DFT results

bare Ge(100), with buckled dimers (p(2×2)), O atom (in O2; bonded to O, and to Ge of the surface; one of 2 alike) of reacted O3 (split into O (on Ge) and O2 (on Ge)), coverage 0.78 per nm²
functional: r2SCAN ΔSCF on r2SCAN+rVV10 geometries
remark: not checked against measurements; other products may be lower
initial-state part of the O 1s shift (relative to O bonded to O in gaseous O3): -1.96 eV